First-principles data

Crystal & Case & Theory & Remark & Result \\
\hline
Ti(CH3)Cl3* + SiI3* → Ti(CH3)Cl2* + SiClI3* on Ti5Si3(0001) (Si/Ti termination) & - & RPBE//rev-vdW-DF2 & this method puts whole depositions too far uphill; the program warned about an electronic state; an adsorbed state has a lower form, perhaps behind a barrier; a pose with a barely broken bond is lower & reaction energy for separately adsorbed reactants and products 1.38 eV \\
otherwise H-covered 3C-SiC(001)-2×1 & reaction F* + H* → HF(g) (recombinative desorption) at the two atoms of one dimer (Si-F and Si-H), 1.52 nm² cell & RPBE//r2SCAN+rVV10 & not checked against measurements & reaction energy including product desorption 3.64 eV \\
a-Ga2O3 & reaction Ga-O + NH3 → Ga-NH2 + H-O of one molecule with one Ga-O bond, average of 3 typical bonds & r2SCAN on r2SCAN+rVV10 geometries & the same calculation in r2SCAN+rVV10 missed its lab check on reaction energies; a learned potential made the glass; the search is unsure in glasses with a metal; at some sites the attacked bond doesn't fully break; at some sites it includes a lasting rearrangement of the glass & reaction energy ΔE referenced to the isolated molecule and the bare glass, negative if favorable 1.33 eV \\
reaction CH3CH(CH3)CH3* → CH3CH(CH2)CH3* + H* on Al-terminated D023-ZrAl3(110) & - & r2SCAN+rVV10//rev-vdW-DF2 & not checked against measurements & reaction energy for separately adsorbed reactants and products 0.19 eV \\
CHCO(a) → CH(a) + CO(a) on the rhodium (100) surface & - & r2SCAN+rVV10//rev-vdW-DF2 & not checked against measurements & reaction energy for separately adsorbed reactants and products -1.34 eV \\
reaction Ir(EtCp)(chd)* → Ir(EtCp)* + chd* on Ir(100) & chd: 1,3-cyclohexadiene & optB88-vdW//rev-vdW-DF2 & this method puts whole depositions too far uphill; an adsorbed state has a lower form, perhaps behind a barrier & reaction energy for separately adsorbed reactants and products -4.12 eV \\
(2×1) Si0.5Ge0.5(100) with one hydrogen atom chemisorbed on each atom of the surface dimers & etch step (*GeH)(*Si)2SiH + H2O2(g) → (*GeH)(*Si)SiH(OH) + *Si(OH) (H2O2 breaking the Si-Si back bond), reactant geometry at Si: r(Si–H) = 1.49, r(Si–Si) = 2.35 and 2.36, r(Si–Ge) = 2.46 Å, scissile bond 2.36 Å, A_cell = 1.22 nm² & r2SCAN+rVV10 & not checked against measurements; one random arrangement of the alloy & energy of reaction (infinitely separated reactants to product) -4.27 eV \\
otherwise clean InN(10-10) & reaction Al(CH3)2* → AlCH3* + CH3* (decomposition of an adsorbed fragment; the group's CH3 moves to a surface In atom that is three or more bonds from its site, and its Al atom bonds to a surface N atom that is two bonds from its site) at two bonded surface atoms (In-H and N-Al(CH3)2), 1.61 nm² cell & RPBE//r2SCAN+rVV10 & not checked against measurements; the initial surface has a lower form & E_rxn -0.44 eV; reaction energy for forming the product at the most favourable site found -0.74 eV \\
OH-terminated α-cristobalite SiO2(101) with 4.9 OH nm⁻² as single silanols & reaction O-Zr(NEtMe)3* → O-ZrH(NEtMe)2* + MeN=CHMe (β-hydride elimination; following O-H* + Zr(NEtMe)4 → O-Zr(NEtMe)3* + HNEtMe; the grafted Zr is bonded to one O and one OH of the surface), computational cell spanning 1.63 nm^2 & RPBE//r2SCAN+rVV10 & not checked against measurements & energy of the separated products relative to the initial state 1.25 eV; ΔE (reaction, separated products, best site found) 0.95 eV; surface reaction energy before desorption of the gaseous product 0.99 eV; ΔE_des (gaseous product) 0.27 eV \\
clean bixbyite In2O3(111) surface & etch step *OH + *OH → *O + H2O(g) (H2O forming from OH and a neighbouring OH; once the site has reacted with 2 HBr), lateral cell size: 1.78 nm² & HSE06-D3(BJ)//r2SCAN+rVV10 & not checked against measurements; the initial surface may have a lower form; the product is barely a minimum & reaction energy to the adsorbed final state, before desorption 1.49 eV \\
NiSi(010) surface step N(CH3)2(ad) → CH3NCH2(ad) + H(ad) (Ni/Si-terminated, cell edges b < a < c) & - & RPBE//rev-vdW-DF2 & not checked against measurements & reaction energy for separately adsorbed reactants and products -0.48 eV \\
ligand dissociation over Al-terminated Ni2Al3(10-11) (*Ni(CH3N(CH2)CH2CH2N(CH3)CH3) → *Ni + *CH3N(CH2)CH2CH2N(CH3)CH3) & - & r2SCAN+rVV10//rev-vdW-DF2 & this method puts whole depositions too far uphill & reaction energy for separately adsorbed reactants and products 0.12 eV \\
reaction SiCH3* + H* → CH4* + Si* on Sc/Si-terminated ScSi(010) (axes c < a < b) & - & RPBE//rev-vdW-DF2 & not checked against measurements & reaction energy for separately adsorbed reactants and products -0.58 eV \\
otherwise bare Si(001)-(2×1) strained +3.0% in plane & reaction SiH3* → SiH2* + H* (decomposition of an adsorbed fragment; the group's H moves to a surface Si atom that is two bonds from its site) at the two atoms of one dimer (Si-SiH3 and Si-H), 2.51 nm² simulation cell & HSE06-D3(BJ)//r2SCAN+rVV10 & not checked against measurements; a bare dimer is flat rather than buckled in some state; its electronic state is in doubt; on this stretched face a flat dimer may be lower & E_rxn 0.52 eV \\
the reaction CCHCH2CHCCHCH2CO* → CCHCH2CHCCHCHCO* + H* on Pt(111) & - & rev-vdW-DF2 & not checked against measurements & reaction energy for separately adsorbed reactants and products -0.18 eV \\
dissociation of adsorbed N2O into adsorbed N2 and O on PF3-precovered Ru(0001) (2.9 PF3 per nm²) & periodic surface cell of 1.02 square nanometres & r2SCAN+rVV10//rev-vdW-DF2 & not checked against measurements & reaction energy for separately adsorbed reactants and products -2.98 eV \\
reaction Hf(CH3)Cp2* → Hf(CH3)(Cp)* + (Cp)* on Hf/N-terminated HfN(100) & - & RPBE//rev-vdW-DF2 & this method puts whole depositions too far uphill & reaction energy for separately adsorbed reactants and products -0.89 eV \\
a-SnO2 & reaction Sn-O + CH3OH → Sn-OCH3 + H-O of one molecule with one Sn-O bond, single reaction site picked for a low TS: breaking bond 1.93 Å, first shell of attacked Sn 5 O, first shell of leaving O 2 Sn, angle at leaving atom 141° & rev-vdW-DF2 on r2SCAN+rVV10 geometries & the same calculation in r2SCAN+rVV10 missed its lab check on reaction energies; a learned potential made the glass; other bonds change too; the search is unsure in glasses with a metal; the attacked bond doesn't fully break & reaction energy ΔE referenced to the isolated molecule and the bare glass, negative if favorable 1.29 eV \\
dimerized diamond(100)-(2×1) surface with a full monolayer of H, one per dimer atom & etch step (*C)2(*CH)CH + Cl2(g) → (*C)2CHCl + *CHCl (Cl2 breaking the C-C dimer bond), in-plane supercell area: 1.01 nm2 & RPBE//r2SCAN+rVV10 & not checked against measurements & product energy with respect to the separated reactants 2.95 eV; reaction energy from the separated reactants to the product, at the best site found 2.27 eV \\
Cu(CH3CH(CH3)NC(CH3)NC(CH3)CH3)* ⟶ Cu* + CH3CH(CH3)NC(CH3)NC(CH3)CH3* over the mixed Al/Cu termination of θ-phase CuAl2(101) & - & rev-vdW-DF2 & this method puts whole depositions too far uphill & reaction energy for separately adsorbed reactants and products -0.23 eV \\
a-SiOCN (11 at.% H, Si40O40N18C10H14 supercell) & reaction Si-O + CH3OH → Si-OCH3 + H-O of one molecule with one Si-O bond, lowest value found among bonds of this type & r2SCAN+rVV10 & this method missed its lab check on reaction energies; the glass is a bond-switching model & reaction energy ΔE referenced to the isolated molecule and the bare glass, negative if favorable -0.93 eV \\
AlH(CH3)2* → AlH(CH3)* + CH3* on Cl-precovered (8.6 nm⁻²) Al/Sc-terminated Al3Sc(111) & periodic surface cell of 1.16 square nanometres & RPBE//rev-vdW-DF2 & this method puts whole depositions too far uphill; an adsorbed state may be short-lived & reaction energy for separately adsorbed reactants and products 0.09 eV \\
hydroxylated Y2O3 (bixbyite) (111), 3.1 bridging OH/nm^2 & reaction O-H* + WF6 → O-WF5* + HF (first ligand exchange), 1.94 nm² simulation cell & r2SCAN+rVV10 & not checked against measurements; other bonds change too & energy change on going from the separated reactants to the separated products -2.25 eV; energy of the adsorbed products relative to the separated reactants, before desorption -3.31 eV; energy required to desorb the gaseous product 1.06 eV \\
bare GaAs(110) & reaction Te (adatom) + As (top layer) → Te (top layer) + As (adatom) (an adatom's exchange into the top layer), 1.35 nm² simulation cell & rev-vdW-DF2//r2SCAN+rVV10 & not checked against measurements & E_rxn 0.13 eV \\
reaction TaCp(NH)* → Ta(Cp)* + NH* on N-terminated ε-TaN(10-11) & - & r2SCAN+rVV10//rev-vdW-DF2 & this method puts whole depositions too far uphill & reaction energy for separately adsorbed reactants and products 0.02 eV \\
adsorbed Si3H8 → adsorbed SiH3SiH2SiH2 + adsorbed H on Co/Si-terminated CoSi(100) bearing 2.6 acac ligands per nm² & 1.56 nm² cell, acac: acetylacetonate & r2SCAN+rVV10//rev-vdW-DF2 & not checked against measurements; an adsorbate has partly split; it may split as it lands; the slab's lower magnetic state isn't used & reaction energy for separately adsorbed reactants and products -0.06 eV \\
otherwise clean germanium (001)-(2×1) surface & reaction SbH2* → SbH* + H* (decomposition of an adsorbed fragment; the group's H moves to a surface Ge atom that is bonded to its site, and its Sb atom bonds to a surface Ge atom that is bonded to its site) at neighbouring atoms of two dimers in one row (Ge-SbH2 and Ge-H), 2.56 nm² simulation cell & r2SCAN+rVV10 & not checked against measurements; a state with two lone dangling bonds may have a lower, spin-polarized form & E_rxn -0.34 eV \\
reaction CuI* → Cu* + I* on Al/Cu-terminated η2-CuAl(001) (axes b < c < a) & - & optB88-vdW//rev-vdW-DF2 & this method puts whole depositions too far uphill & reaction energy for separately adsorbed reactants and products 0.23 eV \\
reaction TiF4* + Si* → TiF3* + SiF* on Si/Ti-terminated C54-TiSi2(131) (axes a < b < c) & - & rev-vdW-DF2 & this method puts whole depositions too far uphill & reaction energy for separately adsorbed reactants and products 0.02 eV \\
dissociation of adsorbed SiI3CH3 into adsorbed CH3 and SiI3 on Si-terminated hexagonal MoSi2(10-11) & - & rev-vdW-DF2 & not checked against measurements; the surface itself rearranges; an adsorbate has partly split & reaction energy for separately adsorbed reactants and products -0.97 eV \\
amorphous Si40C44H60 (SiC:H, [H] = 42 at.%) & reaction Si-Si + H2S → Si-SH + H-Si of one molecule with one Si-Si bond, at one 2.4 Å bond selected for low transition-state energy, attacked Si coordinated by 3 C and 1 Si, leaving Si by 3 C and 1 Si, its other bonds at 96°, 101° and 118° to the breaking bond & rev-vdW-DF2 on r2SCAN+rVV10 geometries & the same calculation in r2SCAN+rVV10 missed its lab check on reaction energies; the glass is a bond-switching model; other bonds change too & reaction energy ΔE referenced to the isolated molecule and the bare glass, negative if favorable 0.33 eV \\
dissociation of adsorbed BHOC(CH3)(CHC(CH3)(O)) into adsorbed BOC(CH3)(CHC(CH3)(O)) and an adsorbed H atom on the (111) surface of Mo & - & rev-vdW-DF2 & not checked against measurements & reaction energy for separately adsorbed reactants and products -0.06 eV \\